Calculated properties

Within PBEsol, TaSiC2 in P3m1 (+3% biaxial strain in the (0001) plane, other dimensions held) is found to have a near-Fermi-level density of states (DOS, window half-width ≈ 0.4 eV) of 0.296 states/eV per atom, a ΔE vs. the undeformed cell of 29.69 meV atom⁻¹ and a ⟨σ_∥⟩ (tension positive) of 13.00 GPa.